gaseous NbCl4(OtBu), name: (tert-butoxo)tetrachloroniobium | ωB97M-V//ωB97X-D3(BJ) | Nb 4d AO contribution to the excess-electron MO (optimized anion) 68 % | Cl 3p AO contribution to the excess-electron MO (optimized anion) 25 % | excess-electron MO fraction outside the free atoms' occupied AO shells (optimized anion) 6 % | RMS orbital radius of the additional electron in the relaxed negative ion 1.6 Å